{"compound": "amorphous ZrO2–Nb2O5–TiO2 (43.6 mol% ZrO2, 21.2 mol% Nb2O5, 35.2 mol% TiO2)", "method": "r2SCAN", "remark": "a learned potential made the glass", "static dielectric constant": 23.5}
{"compound": "amorphous HfO2–La2O3–Al2O3 (73.4 mol% HfO2, 21.5 mol% La2O3, 5.1 mol% Al2O3)", "method": "r2SCAN", "remark": "a learned potential made the glass", "static dielectric constant": 20.3}